At the r²SCAN on r²SCAN+rVV10 geometries level, an F atom (bonded to Hf; one of 4 alike) of intact adsorbed HfF4 on Si(100)-(2×1), with one OH and one H on each dimer, and every OH on the same side of the row (coverage 0.85 per nm²) shows a F Bader charge (ground state) of -0.69 e, a final-state Bader charge of F, including the core-hole charge of 0.06 e, an adsorbate's uptake of Bader electrons in response to core ionisation (overstates the charge transfer) of 0.12 and a spread of the F 1s initial-state shifts across like atoms (highest minus lowest) of 0.30 eV.

At the transition-state theory on rev-vdW-DF2//r²SCAN+rVV10 level, the reaction Hf(NEtMe)4 → C12H31HfN4* + H* (by C-H scission; Hf(NEtMe)4 = tetrakis(ethylmethylamido)hafnium) at a full inhibitor layer of ethanol (bound by EtOH → C2H5O* + ½ H2; 5.7 per nm²), less one molecule per cell, on bare Ru(0001) surface (1.57 nm² slab cell, gas phase at 10 Pa) (remark: not checked against measurements; with estimated vibrations) shows an Arrhenius activation energy for reaction from the adsorbed state (250 °C) of 0.83 eV, a log10 of the rate constant from the adsorbed state in s⁻¹ at 250 °C of 1.8, a base-10 logarithm of the reverse rate coefficient in s⁻¹ at 250 °C of 6.4 and a log10 of the reaction probability at 250 °C of -13.5.

According to r²SCAN on HSE06 geometries, F on a lattice site in diamond (C) (charge -2, spin 1/2, about Cs symmetry, nucleus: C with 4 C at 1.52 to 1.55 Å, 2.31 Å from the atom with the most spin) has a site spin magnetisation (Voronoi-cell integration) of 0.039 electrons.

According to r²SCAN on r²SCAN+rVV10 geometries, a C atom (in C9H15Pt; bonded to 3 C and Pt) of the adsorbed product of the step Pt(MeCp)Me3 → C9H15Pt* + H* (Pt(MeCp)Me3 dissociates at a C-H bond of the ring's methyl) on pristine Ir(111) (surface concentration Γ = 0.98 nm⁻²) (remark: the product may have lower forms) has a C Bader charge (ground state) of -0.16 e, a final-state Bader charge of C, including the core-hole charge of -1.16 e and an adsorbate's uptake of Bader electrons in response to core ionisation (overstates the charge transfer) of 0.80.